At the DFT (r2SCAN) level, defect complex of an oxygen vacancy and an added sulfur atom near the a-SiO2/a-InGaZnO4 heterointerface (at a depth of 5.6 Å in amorphous SiO2 from interface 1) (remark: one site in one model; shallow levels aren't counted; includes a wider rearrangement of the stack) shows a stable charge with the Fermi level at the VBM of amorphous InGaZnO4 of 2 e and a stable charge with the Fermi level at the CBM of amorphous InGaZnO4 of 1 e.